* monoclinic HfO2, calcium substituting for hafnium adjacent to hydrogen at an interstitial site (Ca_Hf–H_i), lowest-energy structure taken separately for each charge: HSE06 (remark: not checked against measurements) relaxation volume at charge -1, Fermi level at the top of the valence band 8.2 Å3, Ω_rel for q = -1 with E_F at the conduction-band minimum 8.1 Å3, linear strain dependence of the formation energy under in-plane biaxial tension on (001), defect charge -1, Fermi level pinned at the valence band edge -187 meV/%, ∂E_form/∂ε for [100] uniaxial loading with free lateral relaxation, tensile strain positive, charge -1, Fermi energy at the VBM -114 meV/%
* wurtzite AlN [P63mc], Ru on Al's site, charge +2, spin 1/2, about Cs symmetry, nucleus: N with 3 Al at 1.95 to 1.96 Å and 1 Ru at 1.96 Å, 1.96 Å from the atom with the most spin: r2SCAN on HSE06 geometries ¹⁴N nuclear quadrupole coupling constant 2.52 MHz, spin-up minus spin-down electron count in the atom's Voronoi cell 0.059 electrons
* bilayer of GaSe-type GaInTe2 (Te-Ga-In-Te from the bottom) on GaSe-type GaInTe2 (Te-In-Ga-Te from the bottom) in AbbA BccB stacking, stacking notation starts at the bottom, capitals mark anions: rev-vdW-DF2 with spin-orbit coupling (remark: not checked against measurements) interlayer electrostatic potential difference (top minus bottom, averaged over each layer's atoms) -58.7 mV
* wurtzite GaN with Mg on 16.7% of the cation sites and Si on 16.7% of the cation sites, (0001) film at +2% biaxial strain, one quasi-random Ga32Mg8Si8N48 cell, lowest unconstrained path found for polarization reversal in 48 formula units: r2SCAN+rVV10 V‡ per cation site 23.20 Å3, transition-state c/a ratio 1.593, calculated energy gap (at the transition state) 2.15 eV